First-principles data

DFT-r2SCAN run on Co5 Cu7 in Cmmm finished: ΔHf = 0.12 eV per atom
DFT-HSE06 run on Co1 La6 Sn2 in P-62m, +1.5% biaxial strain in the (0001) plane, other dimensions held finished: DOS near EF (about ±0.2 eV) = 1.035 states/eV per atom, ΔE vs. the undeformed cell = 4.495 meV/atom, average in-plane normal stress (+ tensile, − compressive) = 1.506 GPa